First-principles data

cubic Laves phase LaNi2
functional: PBEsol
bulk elastic modulus: 118 GPa

BaSrZr2O6 in Imm2
functional: rSCAN
average volume per atom: 14 A^3/atom